| crystal | space group | system | expt. | method | result |
|---|---|---|---|---|---|
| Mo2Al | P-3m1 | - | - | SevenNet-l3i5 (machine-learned potential) | lowest zone-center optical phonon frequency (negative if imaginary) 132.4 cm⁻¹ |
| HfV2O4 | I41/amd | - | - | DFT-PBEsol | lowest zone-center optical phonon frequency (negative if imaginary) -119.9 cm⁻¹ |
| Ni3In2Ge | P6/mmm | -2.4% biaxial strain in the (11-20) plane, other dimensions held | - | DFT-PBEsol | lowest zone-center optical phonon frequency (negative if imaginary) 19.30 cm⁻¹ |
| LaPt4Al3 | R-3m | +1.5% biaxial strain in the (11-20) plane | - | DFT-PBEsol | lowest zone-center optical phonon frequency (negative if imaginary) 62.59 cm⁻¹ |
| Nb2SnSe6 | P-3m1 | - | - | rVV10 | lowest zone-center optical phonon frequency (negative if imaginary) 21.45 cm⁻¹ |
| hexagonal diamond silicon | P63/mmc | +0.5% uniaxial strain along [0001] | unstrained Si (Fd-3m): thermal conductivity = 150 W/(m K) (bulk), thermal conductivity = 157 W/(m K) (intrinsic, pure); unstrained Si (cubic, Fd-3m): thermal conductivity = 149 W/(m K) (single crystal) | DFT (r2SCAN) | lowest zone-center optical phonon frequency (negative if imaginary) 111.6 cm⁻¹; average κL at room temperature 126.9 W m-1 K-1; basal-plane (⊥ c) lattice thermal conductivity at room temperature 131.8 W m-1 K-1; lattice thermal conductivity parallel to c (300 K) 117.2 W m-1 K-1; mean phonon thermal conductivity κph at room temperature, excluding phonon-isotope scattering 135.1 W m-1 K-1 |
| Ra2YAsO6 | Fm-3m | - | - | BEEF-vdW | lowest zone-center optical phonon frequency (negative if imaginary) 98.95 cm⁻¹ |
| NaCaYF6 | P3 | - | - | DFT-PBEsol | lowest zone-center optical phonon frequency (negative if imaginary) 76.34 cm⁻¹; orientationally averaged electronic relative permittivity εr,∞ 2.432; direction-averaged n(0) 1.560; birefringence (ne − no) 0.028 |
| Au2N2C2SO | Pm | - | - | HSE06+D3 | lowest zone-center optical phonon frequency (negative if imaginary) 40.48 cm⁻¹ |
| HfRhSi2 | Pmn21 | - | - | PET-OMat-S (machine-learned potential) | lowest zone-center optical phonon frequency (negative if imaginary) 92.45 cm⁻¹ |
| K2Li2TiSe4 | C222 | - | - | DFT (r2SCAN) | lowest zone-center optical phonon frequency (negative if imaginary) 30.52 cm⁻¹; orientationally averaged electronic relative permittivity εr,∞ 4.003; direction-averaged n(0) 2.001 |
| CaNiZn | Imma | - | - | DFT-PBEsol | lowest zone-center optical phonon frequency (negative if imaginary) 53.91 cm⁻¹; e-ph coupling constant 0.376; conduction-electron mean free path at room temperature 5.642 nm |
| YFe2Ga2C | P4/mmm | +1.5% biaxial strain in the (001) plane | - | SOGGA | lowest zone-center optical phonon frequency (negative if imaginary) 133.6 cm⁻¹ |
| BaSrCu2S2F2 | P4mm | +3.6% shear strain between [110] and [001] | - | r2SCAN+D4 | lowest zone-center optical phonon frequency (negative if imaginary) 59.77 cm⁻¹; orientationally averaged electronic relative permittivity εr,∞ 5.023; direction-averaged n(0) 2.241 |
| Ag2Al | Cmmm | - | - | WC | lowest zone-center optical phonon frequency (negative if imaginary) 72.76 cm⁻¹ |
| LaZnPb | P63mc | - | - | DFT-PBEsol | lowest zone-center optical phonon frequency (negative if imaginary) -48.70 cm⁻¹ |